| Crystal | Symmetry | System | Theory | Remark | Result |
|---|---|---|---|---|---|
| the reaction Ir(EtCp)* → Ir(cyclo[C(CHCH3)CHCHCHCH])* + H* on Ir(111) | - | - | harmonic transition-state theory on optB88-vdW//rev-vdW-DF2 | the same calculation in rev-vdW-DF2 missed its lab check on barriers | decadic logarithm of the forward rate coefficient in s⁻¹ at 200 °C 5.5; decadic logarithm of the forward rate coefficient in s⁻¹ at 300 °C 6.8; decadic logarithm of the forward rate coefficient in s⁻¹ at 400 °C 7.7; log10 of the backward rate constant in site⁻¹ s⁻¹ at 300 °C and unit coverages 8.6 |
| Ru_5/hydroxylated α-Al2O3(0001) with 15.3 μ-OH per nm² | - | no chemical reaction with the support | DFT-PBEsol | the same calculation in r2SCAN+rVV10 missed its lab check; the flat form isn't level | energy of the heaped or upright form less the flat-lying form -1.04 eV |
| α-AlF3(01-12) + 1 AlF3 | - | reaction Al(HCOO)* + 2 F* → AlF2(HCOO)(g) at the added Al atom (originally bonded to 5 F), 1.92 nm² surface cell | ωB97M-V//r2SCAN+rVV10 | not checked against measurements; a state may be metastable | desorption energy of the volatile etch product 3.26 eV |
| reaction N2* → 2 N* on N/Ti-terminated TiN(100) | - | - | RPBE//rev-vdW-DF2 | not checked against measurements | reaction energy with each species adsorbed separately 2.89 eV |
| hcp cobalt | - | Co vacancy migration, path: a nearest-neighbour hop in the basal plane | RPBE | - | migration energy 0.84 eV |
| low-density a-InGaZnO4 model with ρ = 5.24 g·cm⁻³ | - | O atom (bonded to 2 Ga and 1 Zn; 3.63 Å from the defect) at an O vacancy (charge +2; the missing O was bonded to 1 In and 2 Zn; nearest metals Zn at 2.2 Å, In at 2.4 Å, Zn at 3.0 Å, Ga at 3.1 Å and Ga at 3.2 Å) | HSE06 on r2SCAN geometries | such values missed their lab check; a learned potential made the glass | ¹⁷O QCC (C_Q) 5.68 MHz |
| the aqueous conversion of [Ti(C6H5O7)(OH)(H2O)2] (octahedral, singlet, ligand bound by 1 alcohol O and 2 carboxyl O, protonated at carboxyl O) to [Ti(C6H6O7)(OH)2(H2O)2] (octahedral, singlet, ligand bound by 1 alcohol O and 1 carboxyl O, protonated at carboxyl O ×2) | - | balanced by liquid water; ligand, in any protonation state: citrate | ωB97M-V/SMD//B3LYP-D4 with 12 explicit outer waters and a learned potential's vibrations | not checked against measurements; unsure by about 10 kJ/mol | standard free energy change ΔG° at 25 °C 5.0 kJ mol⁻¹ |
| amorphous In-Ga-Zn oxide (In:Ga:Zn = 1:4:1) | - | In atom (bonded to 5 O; 3.06 Å from the defect) at interstitial H (charge +1; as a hydroxyl; nearest metals Ga at 2.4 Å, Ga at 2.5 Å, Ga at 2.6 Å, Ga at 2.6 Å and In at 2.7 Å) | HSE06 on r2SCAN geometries | such values missed their lab check, which had only other elements; a learned potential made the glass | ¹¹⁵In quadrupolar coupling constant C_Q -374 MHz |
| single V atom on suspended graphene with a one-ring pore (six C atoms removed) and N substituted at its 6 rim sites | - | - | r2SCAN+rVV10 | not checked against measurements; the atom falls into the opening, which then holds it; leaving the opening costs more | ΔE‡ for passage through the sheet, relative to the landing site 0.00 eV |
| wz-Al0.67Sc0.33N with a cation-site La concentration of 8.33% | - | (0001) film, biaxial strain ε = 0%, one quasi-random cation arrangement in an Al28Sc16La4N48 cell | DFT-r2SCAN | the same calculation in r2SCAN+rVV10 missed its lab check | optical dielectric constant normal to the c-axis 5.43; ε∞ parallel to c 5.55 |
| dissociative electron attachment to gas-phase HfCl3(O2CH) yielding Cl⁻ and HfCl2(O2CH) | - | - | ωB97M-V//ωB97X-D3(BJ) | not checked against measurements | thermochemical threshold at 0 K 1.59 eV |
| alpha-gallium nitride | - | Be substituting for Ga, spin state with total moment 1 μB for defect charge 0 and 0 μB for defect charge -1 | r2SCAN + one-dimensional multiphonon theory with HSE06 coupling | one charge would lose its carrier to a band; this level is far from its measurements; from an extrapolated curve; other routes probably dominate; such values missed their lab check badly, and real capture can be far faster | direct NMP hole capture cross section, 300 K, charge state -1 2e-19 cm² |
| gaseous C3F6⁺ | - | doublet, cation of: hexafluoropropene | ωB97X-D3(BJ) | - | shortest carbon–fluorine bond length 1.259 Å; maximum C–F bond length 1.325 Å; length of the shortest C-C bond 1.421 Å; greatest internuclear distance between two C atoms bonded to each other 1.553 Å |
| TiP-type hafnium phosphide | - | at the r2SCAN equilibrium geometry | DFT-PBEsol | - | a-axis ρ₀λ figure of merit in the constant-mean-free-path approximation 23.0 ×10⁻¹⁶ Ω m²; resistivity–mean free path product for transport along c, constant-λ approximation 38.3 ×10⁻¹⁶ Ω m²; ratio λ/⟨σ⟩ of mean free path to direction-averaged conductivity (constant λ) 26.5 ×10⁻¹⁶ Ω m² |
| rhodium | Fm-3m, no. 225 | (110) biaxial tension, equal in-plane strains, zero out-of-plane normal stress | DFT-r2SCAN | - | initial biaxial modulus 583 GPa |
| amorphous In-Zn mixed oxide with a molar In-to-Zn ratio of 1:2 | - | In atom (neighbours O at 2.11, 2.14, 2.16, 2.20, 2.22 and 2.28 Å; nearest metal Zn at 2.92 Å; 2.82 Å from the defect) at interstitial H (charge 0; as H on metal; nearest metals Zn at 1.7 Å, In at 2.0 Å, Zn at 2.3 Å, In at 2.8 Å and In at 2.9 Å) | HSE06 on r2SCAN geometries | a learned potential made the glass; the structure isn't a minimum in HSE06; this method's Ga and In couplings were 30 to 70% too small in two measured radicals; the isotropic part lacks core polarization; this form is never the stable one in HSE06 | isotropic hyperfine parameter a for In-115 -43.8 MHz; ¹¹⁵In hyperfine coupling tensor principal component (smallest in magnitude) -43.2 MHz; ¹¹⁵In HFCC (intermediate-magnitude principal component) -43.6 MHz; principal value of A(¹¹⁵In) with the largest magnitude -44.6 MHz |